Calculated properties

HSE06 gives a Zr–vacancy defect pair (ZrLa–VO) in A-La2O3 (energetically preferred configuration in each charge state) (remark: not checked against measurements) a change in formation energy at a hydrostatic volume change of -1.5% (charge +1, Fermi level at the valence band top) of -37 meV, a change in formation energy at a hydrostatic volume change of +1.5% (charge +1, Fermi level at the valence band top) of 20 meV, a change in formation energy at -2% biaxial strain in the (001) plane (charge +1, Fermi level at the valence band top) of -131 meV, a change in formation energy at +2% biaxial strain in the (001) plane (charge +1, Fermi level at the valence band top) of 167 meV, a change in formation energy at -1% strain under uniaxial stress along [100] in the most favourable orientation (charge +1, Fermi level at the valence band top) of -18 meV and a change in formation energy at +1% strain under uniaxial stress along [100] in the most favourable orientation (charge +1, Fermi level at the valence band top) of 3 meV. r2SCAN gives ZnO (P63mc) with Ce on 2.78% of the Zn sites (1.2×10²¹ cm⁻³) (periodic array of neutral dopants, at the undoped r2SCAN lattice, site symmetry m, no spin-orbit coupling) (remark: not checked against measurements; another form is close in energy, and other methods may prefer it) a Fermi level above the conduction band edge (undoped host with as many electrons in rigid bands) of 1.216 eV and a density of states at the Fermi level (undoped host with as many electrons in rigid bands) of 2e+21 per eV per cm³.